Calculated properties

r²SCAN run on Ba2RuO2Se2 (C2/m) finished: volume per atom = 22 Å³ per atom
r²SCAN run on hexagonal GdCuIn (P-62m, hexagonal) finished: volume per atom = 21 Å³ per atom
r²SCAN run on triclinic Ag2HgNpO6 (P-1, triclinic) finished: volume per atom = 16 Å³ per atom
r²SCAN run on orthorhombic NaCuS2 (Pnnm, orthorhombic) finished: volume per atom = 20 Å³ per atom
r²SCAN run on KPdCr2O8 (P-3) finished: volume per atom = 14 Å³ per atom
r²SCAN run on rhombohedral WPd2Au (R-3m, rhombohedral) finished: volume per atom = 16 Å³ per atom
r²SCAN run on orthorhombic Ba3Sr4Sn4 (Immm, orthorhombic) finished: volume per atom = 41 Å³ per atom
r²SCAN run on orthorhombic Y4PdSi3 (Pmm2, orthorhombic) finished: volume per atom = 22 Å³ per atom